DFT results

CoHfY2 [Pnma] by DFT (r2SCAN) -> number of 4d electrons per yttrium atom in filled states 2.2, occupied Y 4d band center relative to the Fermi level -1.52 eV, number of 5d electrons per hafnium atom in filled states 2.9, occupied Hf 5d band center relative to the Fermi level -1.62 eV, number of 3d electrons per cobalt atom in filled states 7.9, occupied Co 3d band center relative to the Fermi level -1.80 eV
FrLiAmO3 [Cmcm] by DFT (r2SCAN) -> number of 6d electrons per americium atom in filled states 1.4, occupied Am 6d band center relative to the Fermi level -3.98 eV, number of 5f electrons per americium atom in filled states 6.0, occupied Am 5f band center relative to the Fermi level -1.54 eV, number of 2p electrons per oxygen atom in filled states 4.9, occupied O 2p band center relative to the Fermi level -3.26 eV